Computed values

Calculations on Si8TaTi3 (Cm) with GGA-PBEsol yield a density of states N(E) averaged over approximately E_F ± 0.4 eV of 0.336 states/eV per atom. Calculations on Sc4Ir7Co (C2/m) (+1.6% uniaxial strain along [001]) with GGA-PBE yield a density of states N(E) averaged over approximately E_F ± 0.4 eV of 0.857 states/eV per atom. With GGA-PBEsol, we obtain for MoSe8V3 (C2/m) (biaxially strained by -1.6% in the (001) plane) a density of states N(E) averaged over approximately E_F ± 0.4 eV of 0.612 states/eV per atom, a spin polarisation of the electronic states near the Fermi level of 0.73 %, a largest atomic spin magnetic moment of 1.046 μ_B, a strain energy E_s of 5.790 meV atom⁻¹ and a mean in-plane stress σ_∥ (positive = tensile) of -3.105 GPa. With r2SCAN meta-GGA, we obtain for La5Sn3 (P63/mcm) (using the Th5Sn3 cell parameters) (remark: doubtful: the average over energy may be far from the value at the Fermi level itself, and can even change the other way) a density of states N(E) averaged over approximately E_F ± 0.4 eV of 1.040 states/eV per atom. With GGA-PBEsol, we obtain for C5HfSi5Sn (P3m1) a density of states N(E) averaged over approximately E_F ± 0.4 eV of 0.161 states/eV per atom. With rev-vdW-DF2, we obtain for Al2B3GaN6 (P3m1) (2 GPa) a density of states N(E) averaged over approximately E_F ± 0.4 eV of 0.043 states/eV per atom. Calculations on LaRh3 (R-3m) (uniaxial [11-20] strain of +2%) with GGA-PBEsol yield a density of states N(E) averaged over approximately E_F ± 0.4 eV of 0.951 states/eV per atom, a strain energy E_s of 1.703 meV atom⁻¹ and a longitudinal stress in uniaxial tension (+) or compression (−) of 2.387 GPa. With TPSS, we obtain for Ge3Si3P8 (Pm) (remark: doubtful) a density of states N(E) averaged over approximately E_F ± 0.4 eV of 0.177 states/eV per atom. Calculations on Bi2CaCu2O8Sr2 (I4/mmm) (3 GPa) with r2SCAN meta-GGA yield a density of states N(E) averaged over approximately E_F ± 0.4 eV of 0.155 states/eV per atom. With GGA-PBEsol, we obtain for MoN3W2 (Imm2) a density of states N(E) averaged over approximately E_F ± 0.4 eV of 0.521 states/eV per atom. Calculations on PtS2 (platinum disulfide) (Pa-3) with r2SCAN meta-GGA yield a density of states N(E) averaged over approximately E_F ± 0.4 eV of 0.612 states/eV per atom. With GGA-PBEsol, we obtain for HfSe8Zr3 (Pmmm) (remark: doubtful) a density of states N(E) averaged over approximately E_F ± 0.4 eV of 0.407 states/eV per atom.